{"formula": "ThRuGa", "sg": "P-62m, #189", "xc": "r2SCAN", "average volume per atom [A^3/atom]": 20.1}
{"formula": "BeCN2", "sg": "I-42d, #122", "xc": "r2SCAN", "average volume per atom [A^3/atom]": 9.4}
{"formula": "CoHfO3", "sg": "R-3", "xc": "r2SCAN+U", "average volume per atom [A^3/atom]": 11.6}
{"formula": "GdPd4Ag", "sg": "F-43m, #216", "xc": "r2SCAN", "average volume per atom [A^3/atom]": 17.6}
{"formula": "Fe10N9", "sg": "P-4m2, #115", "xc": "r2SCAN", "average volume per atom [A^3/atom]": 11.0}
{"formula": "ZnTi2Se4", "sg": "Fd-3m", "xc": "r2SCAN", "average volume per atom [A^3/atom]": 21.9}
{"formula": "Ag2Sn2Se3", "sg": "R-3m", "xc": "PBE", "average volume per atom [A^3/atom]": 25.4}
{"formula": "NaBaVO4", "sg": "P-3m1, #164", "xc": "r2SCAN+U", "average volume per atom [A^3/atom]": 15.8}